Calculated properties

HSE06 run on an O vacancy in amorphous Al-Sn-Zn oxide (Al:Sn:Zn = 1:2:4), mean over 4 sites with 1 Sn + 3 Zn around the O site, Fermi level at the conduction band minimum, against ½O2 (remark: a learned potential made the glass; not checked against measurements) finished: formation energy in charge state 0 = 3.45 eV
HISS run on interstitial-type Zn defect near the boundary of non-crystalline HfO2 on non-crystalline InGaZn4O7, 0.5 Å into the amorphous HfO2 from interface 2, bonded to 5 O at charge +2, Fermi level at the VBM of amorphous InGaZn4O7, against hcp Zn (remark: one site in one model; a hybrid's energy for a metal is a doubtful reference; not checked against measurements) finished: defect formation energy in charge state +2 = -7.11 eV
rev-vdW-DF2 run on SiBrCH3 adsorbed on Mo(110) (remark: this method missed its lab check; some starts fell apart, so it may be short-lived) finished: ΔE_f [CH4(g)/SiH4(g)/HBr(g)/H2(g) reference] = -1.90 eV
optB88-vdW//rev-vdW-DF2 run on adsorbed SiF3 on the mixed Ru/Si-terminated (110) surface of CsCl-type RuSi with a precoverage of 3.1 Cl atoms per nm², 0.97 nm² of surface per periodic cell (remark: the same calculation in rev-vdW-DF2 missed its lab check on clean surfaces) finished: ΔE_f (vs. HF(g), SiH4(g), H2(g)) = -5.08 eV, adsorption energy difference from the bare surface (positive if weaker) = -0.07 eV
r²SCAN run on Al-vacancy defect near the interface of pseudomorphically strained Al0.5Ga0.5N on GaN(0001), 6.0 Å into the Al0.5Ga0.5N from interface 2, the N face, (000-1), of GaN against Al0.5Ga0.5N, at a site bonded to 4 N, Fermi level at the VBM of GaN, against fcc Al (remark: one site in one model; the defect moves or rebonds away from this site; not checked against measurements) finished: defect formation energy in charge state +2 = 9.86 eV
r2SCAN+rVV10 run on interstitial H near the interface of amorphous HfO2 on monolayer WSe2, 0.4 Å into the monolayer WSe2 from interface 2, bonded to 1 O at charge +1, bonded to 1 Hf at charge -1, Fermi level at the VBM of monolayer WSe2, against H2 molecules (remark: one site in one model; not checked against measurements) finished: defect formation energy in charge state 0 = 1.88 eV, defect formation energy in charge state -1 = 2.38 eV
r2SCAN+rVV10//rev-vdW-DF2 run on BH2 adsorbed on Ir(211) with an B precoverage of 3.7 nm⁻², 1.09 nm² of surface per periodic cell (remark: the same calculation in rev-vdW-DF2 missed its lab check on clean surfaces; an adsorbed state may be short-lived) finished: formation energy referenced to gas-phase BH3 and H2 = -2.23 eV, adsorption energy difference from the bare surface (positive if weaker) = 0.56 eV
RPBE//rev-vdW-DF2 run on Mo2N(001) slab (β phase, Mo/N termination) with MoO(HCl)(NH2)Cl3 adsorbed (remark: the same calculation in rev-vdW-DF2 missed its lab check; some starts fell apart, so it may be short-lived) finished: formation energy relative to Mo(s), HCl(g), NH3(g), H2O(g) and H2(g) = -2.16 eV